Formula; Space group; System; experimental value; Method; Remark; Result
NiPt; P-6m2, hexagonal; -; -; PBEsol; -; "volumetric mass density 16.14 g/cm3; average nearest-neighbor distance 2.603 Å; cell length a 2.685 Å; unit-cell edge length c 4.183 Å; ⟨d⟩ from the Pt site to its 12 NNs 2.644 Å"
AlTaO4; I-4m2; -; AlTaO4 (alumotantite, Pbcn): density = 7.47 g/cm³; PBE; -; "volumetric mass density 6.370 g/cm3; average nearest-neighbor distance 1.956 Å; cell length a 3.845 Å; unit-cell edge length c 9.591 Å; ⟨d⟩ from the Al site to its 4 NNs 1.954 Å"
ordered SnS0.25Se0.25Te0.5; Pm, monoclinic; -; -; rev-vdW-DF2; -; "volumetric mass density 5.934 g/cm3; average nearest-neighbor distance 2.840 Å; cell length a 4.640 Å; b-axis lattice constant 4.292 Å; unit-cell edge length c 11.82 Å; lattice parameter β (conventional cell) 90.31 degrees"
gallium phosphide (GaP); -; -; density = 4130 kg/m³ (cubic -43m), a = 5.451 Å (zincblende, 298 K); PBEsol; -; "volumetric mass density 4.156 g/cm3; average nearest-neighbor distance 2.355 Å; cell length a 5.439 Å; ⟨d⟩ from the Ga site to its 4 NNs 2.355 Å"
MoCo2NiSi8; R3m; -; -; PBE; -; "volumetric mass density 5.014 g/cm3; average nearest-neighbor distance 2.312 Å; cell length a 3.723 Å; unit-cell edge length c 41.15 Å; ⟨d⟩ from the Mo site to its 8 NNs 2.608 Å"
Pt3ZrS4Se4; P2/m, monoclinic; -; -; rVV10; -; "volumetric mass density 7.156 g/cm3; average nearest-neighbor distance 2.526 Å; cell length a 6.257 Å; b-axis lattice constant 3.708 Å; unit-cell edge length c 11.21 Å; lattice parameter β (conventional cell) 91.33 degrees"
AlBiSc2O6; R3, rhombohedral; -; -; PBE; -; "volumetric mass density 5.742 g/cm3; average nearest-neighbor distance 2.020 Å; cell length a 5.387 Å; unit-cell edge length c 14.56 Å; ⟨d⟩ from the Bi site to its 6 NNs 2.439 Å"
Zn2MgSSe2; P-3m1, trigonal; -; -; PBE; -; "volumetric mass density 5.043 g/cm3; average nearest-neighbor distance 2.647 Å; cell length a 3.768 Å; unit-cell edge length c 9.243 Å; ⟨d⟩ from the Zn site to its 6 NNs 2.637 Å"
NiPd; R-3m, rhombohedral; -; -; PBEsol; -; "volumetric mass density 10.80 g/cm3; average nearest-neighbor distance 2.587 Å; cell length a 2.651 Å; unit-cell edge length c 12.52 Å; ⟨d⟩ from the Pd site to its 12 NNs 2.619 Å"
Ir2Sr; Fd-3m, cubic; (001) biaxial strain, ε = +2%; -; PBEsol; -; "volumetric mass density 13.77 g/cm3; average nearest-neighbor distance 2.844 Å; smallest first-neighbour distance of strontium 3.127 Å; maximum first-shell Sr–neighbour separation r_max 3.333 Å; out-of-plane strain normal to (001) -2.148 %"
ordered Mg0.5Zn0.5O; P3m1, trigonal; P3m1 atomic arrangement with 17% mixed pairs; -; PBE; -; "volumetric mass density 4.120 g/cm3; average nearest-neighbor distance 1.995 Å; cell length a 3.295 Å; unit-cell edge length c 15.64 Å"
HfSi2N4; Pm, monoclinic; -; -; PBE; -; "volumetric mass density 5.568 g/cm3; average nearest-neighbor distance 1.798 Å; cell length a 7.854 Å; b-axis lattice constant 3.084 Å; unit-cell edge length c 7.868 Å; lattice parameter β (conventional cell) 114.5 degrees"
ordered Al0.5Ga0.5Sb0.5As0.5; Pmm2, orthorhombic; -; -; PBEsol; -; "volumetric mass density 4.718 g/cm3; average nearest-neighbor distance 2.526 Å; cell length a 4.179 Å; b-axis lattice constant 4.180 Å; unit-cell edge length c 5.911 Å; ⟨d⟩ from the Sb site to its 4 NNs 2.624 Å"
HgMn2Te3; Imm2, orthorhombic; -; -; PBE; not the ground state; "volumetric mass density 5.734 g/cm3; average nearest-neighbor distance 2.763 Å; cell length a 4.583 Å; b-axis lattice constant 13.63 Å; unit-cell edge length c 6.425 Å; ⟨d⟩ from the Mn site to its 4 NNs 2.747 Å"
potassium tantalate (KTaO3); Cmcm, orthorhombic; -; KTaO3 (cubic, Pm-3m): density = 7.015 g/cm³ (single crystal); PBE; -; "volumetric mass density 4.323 g/cm3; average nearest-neighbor distance 2.044 Å; cell length a 7.814 Å; b-axis lattice constant 9.063 Å; unit-cell edge length c 5.816 Å; ⟨d⟩ from the K site to its 4 NNs 2.629 Å"
ordered Cs2Sn0.5Ge0.5Cl6; R-3m, rhombohedral; -; -; PBEsol; -; "volumetric mass density 3.502 g/cm3; average nearest-neighbor distance 2.658 Å; cell length a 7.279 Å; unit-cell edge length c 35.60 Å; ⟨d⟩ from the Sn site to its 6 NNs 2.451 Å"
HgSnSTe; Pmm2, orthorhombic; -; -; r2SCAN; -; "volumetric mass density 7.022 g/cm3; average nearest-neighbor distance 2.746 Å; cell length a 4.380 Å; b-axis lattice constant 5.566 Å; unit-cell edge length c 4.647 Å; ⟨d⟩ from the Sn site to its 6 NNs 3.060 Å"
AlNbB4; Pmmm, orthorhombic; -; -; PBE; -; "volumetric mass density 5.093 g/cm3; average nearest-neighbor distance 1.962 Å; cell length a 3.044 Å; b-axis lattice constant 3.306 Å; unit-cell edge length c 5.285 Å; ⟨d⟩ from the Nb site to its 12 NNs 2.425 Å"
Y2AsPO8; I-42d, tetragonal; -; -; PBEsol; -; "volumetric mass density 2.176 g/cm3; average nearest-neighbor distance 1.701 Å; cell length a 8.565 Å; unit-cell edge length c 17.14 Å; ⟨d⟩ from the Y site to its 4 NNs 2.091 Å"
NbTiSr2O6; P4/mmm, tetragonal; -; -; PBEsol; -; "volumetric mass density 5.502 g/cm3; average nearest-neighbor distance 2.124 Å; cell length a 3.963 Å; unit-cell edge length c 7.916 Å; ⟨d⟩ from the Ti site to its 6 NNs 1.976 Å"
Ge5SSe2Te2; P1; -; -; PBEsol; -; "volumetric mass density 5.742 g/cm3; average nearest-neighbor distance 2.626 Å; cell length a 5.739 Å; b-axis lattice constant 5.746 Å; unit-cell edge length c 14.42 Å"
MnAs; P63/mmc; -; density = 6.18 g/cm³, a = 3.725, c = 5.713 Å (NiAs type, X-ray diffraction); PBEsol; -; "volumetric mass density 7.283 g/cm3; average nearest-neighbor distance 2.459 Å; cell length a 3.575 Å; unit-cell edge length c 5.351 Å; ⟨d⟩ from the As site to its 6 NNs 2.459 Å"
SiWO5; Amm2, orthorhombic; -; -; PBEsol; -; "volumetric mass density 6.074 g/cm3; average nearest-neighbor distance 1.812 Å; cell length a 3.643 Å; b-axis lattice constant 3.658 Å; unit-cell edge length c 11.98 Å; ⟨d⟩ from the Si site to its 5 NNs 1.822 Å"
Co3Ag2Ru; P3m1, trigonal; -; -; PBE; -; "volumetric mass density 9.948 g/cm3; average nearest-neighbor distance 2.536 Å; cell length a 2.691 Å; unit-cell edge length c 13.13 Å; ⟨d⟩ from the Ag site to its 12 NNs 2.812 Å"
rock-salt CsCl; Fm-3m; +1% uniaxial strain along [110]; unstrained CsCl (halite type, Fm-3m): density = 3.23 g/cm³ (high-temperature phase); PBEsol; -; "volumetric mass density 3.410 g/cm3; average nearest-neighbor distance 3.443 Å; smallest first-neighbour distance of cesium 3.443 Å; maximum first-shell Cs–neighbour separation r_max 3.451 Å; average transverse strain -0.354 %"
ordered Sc0.5Al0.5N; Pna21, orthorhombic; under 9 GPa pressure; -; PBE; -; "volumetric mass density 3.632 g/cm3; average nearest-neighbor distance 1.917 Å; smallest separation between any aluminum atom and another atom 1.857 Å"
NiCo2Nb3Si3; P3m1, trigonal; -; -; PBE; -; "volumetric mass density 6.553 g/cm3; average nearest-neighbor distance 2.392 Å; cell length a 3.941 Å; unit-cell edge length c 10.16 Å; ⟨d⟩ from the Nb site to its 10 NNs 2.734 Å"
α-Fe2O3; R-3c; -; density = 5.24 g/cm³ (α, mineral), a = 5.038, c = 13.757 Å (haematite, 296 K, X-ray diffraction); PBE; -; "volumetric mass density 5.214 g/cm3; average nearest-neighbor distance 1.915 Å; cell length a 5.041 Å; unit-cell edge length c 13.87 Å; ⟨d⟩ from the Fe site to its 6 NNs 2.045 Å"
PtCo5Pd2; P3m1; -; -; LDA; -; "volumetric mass density 12.25 g/cm3; average nearest-neighbor distance 2.458 Å; cell length a 2.584 Å; unit-cell edge length c 16.48 Å; ⟨d⟩ from the Pt site to its 12 NNs 2.649 Å"
L11 AgPt; -; -; -; PBEsol; -; "volumetric mass density 16.14 g/cm3; average nearest-neighbor distance 2.776 Å; cell length a 2.776 Å; unit-cell edge length c 14.02 Å; smallest separation between any platinum atom and another atom 2.776 Å"
rock salt neodymium monoselenide; -; -; a = 5.907 Å (NaCl type); PBE; -; "volumetric mass density 6.752 g/cm3; average nearest-neighbor distance 3.016 Å; cell length a 6.033 Å; ⟨d⟩ from the Se site to its 6 NNs 3.016 Å"
Ga4Sb3As; P-43m; -2% uniaxial strain along [001]; -; PBEsol; -; "volumetric mass density 5.539 g/cm3; average nearest-neighbor distance 2.553 Å; smallest first-neighbour distance of antimony 2.627 Å; maximum first-shell Sb–neighbour separation r_max 2.629 Å; average transverse strain 0.663 %"